Simulation summary

Compound, Case, Functional, Remark, Result
hydroxyl-terminated bixbyite In2O3(111) with 3.4 bridging OH groups per square nanometer, "surface In atom (bonded to 5 O; 1.5 Å below the adsorbate-free surface's top heavy atom) beside reacted Hf(NEtMe)4 (turned into C12H33HfN4 (with H from the slab, on O)), coverage 0.56 per nm²", HSE06 ΔSCF on r2SCAN+rVV10 geometries, "its lab check passed, but had no case like this; its calibration, in a metal, may not carry over; other products may be lower; less sure, as electrons probably drifted into a level that the hole pulls down", BE(In 3d5/2) relative to E_vac of the surface prior to adsorption (single-line experimental calibration) 448.76 eV
"Si(100)(2×1) with 0.5 ML NH2 and 0.5 ML H paired on each dimer, with NH2 confined to one side of the row", "In atom (in C2H6In; bonded to 2 C, and to 2 N of the surface) of the adsorbed product of the step N-H* + InMe3 → N-InMe2* + CH4, coverage 0.85 per nm²", PBEsol ΔSCF on r2SCAN+rVV10 geometries, "its lab check passed, but had no case like this; its calibration, in a metal, may not carry over; the product may have lower forms", BE(In 3d5/2) relative to E_vac of the surface prior to adsorption (single-line experimental calibration) 448.38 eV
bare Cu(100), "In atom (in CH3In; bonded to C, and to 4 Cu of the surface) of reacted InMe3 (split into CH3In (on Cu) and 2 × CH3 (on Cu)), coverage 0.99 per nm²", RPBE ΔSCF on r2SCAN+rVV10 geometries, "its lab check passed, but had no case like this; its calibration, in a metal, may not carry over; other products may be lower", "In 3d5/2 BE (vs. EF, one-point calibration to experiment) 444.16 eV"
"hydroxylated anatase TiO2(001), with 4.7 terminal OH per nm²", "In atom (bonded to 3 C, and to O of the surface) of intact adsorbed InMe3, coverage 0.78 per nm²", HSE06 ΔSCF on r2SCAN+rVV10 geometries, "its lab check passed, but had no case like this; the real surface's full reconstruction is left out; its calibration, in a metal, may not carry over", BE(In 3d5/2) relative to E_vac of the surface prior to adsorption (single-line experimental calibration) 449.11 eV
"fluorinated monoclinic HfO2(-111), with 18.3 F per nm²", "In atom (bonded to 2 C, and to F of the surface) of intact adsorbed InMe3, coverage 0.76 per nm²", HSE06 ΔSCF on r2SCAN+rVV10 geometries, "its lab check passed, but had no case like this; the surface is metastable, as it has a lower form; partly dissociated, with a bond stretched by over 18%; its calibration, in a metal, may not carry over; at best metastable, as a reacted form is lower; a bond of the surface opens", BE(In 3d5/2) relative to E_vac of the surface prior to adsorption (single-line experimental calibration) 452.27 eV
"hydroxylated wurtzite ZnO(10-10), with 3.0 terminal OH, 3.0 bridging OH and 3.0 H2O per nm² of surface", "In atom (in C2H6In; bonded to 2 C, and to 2 O of the surface) of the adsorbed product of the step O-H* + InMe3 → O-InMe2* + CH4, coverage 0.75 per nm²", r2SCAN ΔSCF on r2SCAN+rVV10 geometries, "its lab check passed, but had no case like this; its calibration, in a metal, may not carry over; the product may have lower forms", BE(In 3d5/2) relative to E_vac of the surface prior to adsorption (single-line experimental calibration) 449.40 eV